Calculations on Ti3MoC2Si2 (Pmm2) with SOGGA yield a mean atomic volume of 13.1 Å^3/atom.
Calculations on TiCu2Al (Fm-3m) (-1% biaxial strain in the (110) plane) with r2SCAN yield a lowest zone-center optical phonon frequency (negative if imaginary) of 142.1 cm-1.